Calculated properties

HNEt2 adsorbed on bare W(110), intact molecule, surface coverage 0.88 nm^-2
functional: rev-vdW-DF2
shortest bond length between an N atom of the adsorbate and an W atom of the surface: 2.33 Å